Calculated properties

| crystal | symmetry | functional | E_mix (ref. BaFCl and BaHCl, both P4/nmm) [meV per atom] |
|---|---|---|---|
| Ba₂HFCl₂ | P4̄m2, No. 115 | PET-MAD-S 1.6 (machine-learned potential) | -3.195 |